## ZrGe₂ in P6₂22, #180
DFT (r2SCAN) results
lattice constant a: 5.147 Å
lattice constant c: 7.089 Å
density: 7.243 g/cm³
mean distance to the nearest neighbour: 2.785 Å
shortest distance from Zr to another atom: 2.798 Å

## RhBiS in P2₁3, #198, at 3 GPa
TASK results
hole mass (harmonic mean over directions): 0.366 m_e

## Be₂Zn₂STe₃ in Pmm2, #25, at 2 GPa
hybrid DFT (HSE06) results
calculated smallest direct gap: 2.341 eV
median energy of the optical transitions: 6.238 eV

## RbIrF₆ in R3̄m, #166, using the KIrF₆ cell parameters
DFT (r2SCAN) results
net magnetic moment: 0.2 μB per atom

## BaLi₂SiS₃Se in P1, #1
MACE-MPA-0 (machine-learned potential) results
shear modulus (Hill average): 20.94 GPa
Young's modulus (Hill average): 53.87 GPa
Poisson's ratio (Hill average): 0.286
longitudinal speed of sound in a polycrystal: 4.684 km/s
transverse speed of sound in a polycrystal: 2.562 km/s
elastic Debye temperature: 298.8 K

## Ti5Ru4Al in P4/mmm
MACE-MPA-0 (machine-learned potential) results
formation energy: -0.7 eV per atom

## chalcopyrite CuAlS₂, [100]–[001] shear strain: +4.5%
PBEsol+D3(BJ) results
hole mass (harmonic mean over directions): 0.747 m_e
expt.: unstrained CuAlS2 (I-42d): hole mass = 1.1 m_e (single crystal, heavy holes, topmost valence band V1, from exciton translation mass 1.0-1.3, exciton reflectivity analysis)

## LiAg₂TaSe₄ in P4̄2m, #111
AM05 results
remark: without LO-TO splitting
highest zone-center phonon frequency: 401 cm⁻¹